- amorphous SiOCN containing 11 atomic percent hydrogen (modeled as Si$_{40}$O$_{40}$N$_{18}$C$_{10}$H$_{14}$), reaction Si-C + NH3 → Si-NH2 + H-C of one molecule with one Si-C bond, transition structure for one typical scissile bond (originally 1.84 Å), attack at Si bearing 1 O and 3 C, leaving-group C attached to 2 H and 2 Si at 105°, 109° and 114° to the intact bond: r2SCAN+rVV10 (remark: the glass is a bond-switching model) Bader atomic charge Q of the attacked silicon centre 2.81 e, net atomic charge of the leaving C from Bader analysis -1.27 e, net atomic charge of the molecule's N from Bader analysis -1.50 e, atoms-in-molecules (AIM) net charge of the transferred hydrogen 0.44 e
- Ru at the coincidence interface of Cu(111) with Si-terminated 3C-SiC(111), one solute atom per 0.72 nm², matched at 13:9 surface cells, rotated by 13.9°, SiC strained by -1.4% and -1.4%: DFT (PBEsol) (remark: the same calculation in r2SCAN missed its lab check; an idealized interface, with no sites tried inside the SiC; the conductor would break within itself first) Rice-Wang change in work of separation per solute atom, solute on the Cu fracture surface (negative if embrittling) 1.12 eV
- InGaZnO$_4$ (space group P2/m, no. 10), W substituting for Ga (W$_\text{Ga}$), ordered cations, ground-state configuration in each charge state: DD-r2SCAN (remark: not checked against measurements) lowest principal value of the defect elastic dipole, q = +3, Fermi energy at the valence-band maximum (expansion positive) 8.6 eV, intermediate principal value of the force dipole tensor (elastic dipole, positive for dilation of the crystal) in the +3 charge state, E$_F$ at the valence band top 14.0 eV, maximum eigenvalue of the elastic dipole tensor P$_{ij}$ for q = +3 and E$_F$ = E$_{VBM}$ (positive = expansive) 26.3 eV
- amorphous SiBCN with 8% H (modelled as Si28B24N54C8H10), reaction Si-N + H2 → Si-H + H-N of one molecule with one Si-N bond, at one 1.77 Å bond picked as typical, with the attacked Si bonded to 4 N, and the leaving N to 1 B and 2 Si at angles of 110° and 130° to the bond: PBE0-D3(BJ) on r2SCAN+rVV10 geometries (remark: the glass is a bond-switching model; this glass's gap and easiest reactions may be those of defects) computed HOMO–LUMO gap at Γ of the initial molecule-free cell 4.09 eV, computed HOMO–LUMO gap of the reactant-complex cell at Γ 4.11 eV